the reaction Mo((CH3)3CN)* + O* → Mo(CH3C(CH2)(CH3)N)* + OH* on Mo(110) was studied in optB88-vdW//rev-vdW-DF2 (remark: this method puts whole depositions too far uphill; a bond is so stretched that an adsorbate may be little more than its pieces; a ligand is bound by another atom than usual), where its reaction energy with each species adsorbed separately equals 1.04 eV.
the reaction AlH(N(CH3)3)* → Al(N(CH3)3)* + H* on Ru(0001) was studied in r²SCAN+rVV10//rev-vdW-DF2 (remark: this method puts whole depositions too far uphill), where its reaction energy with each species adsorbed separately equals -0.04 eV.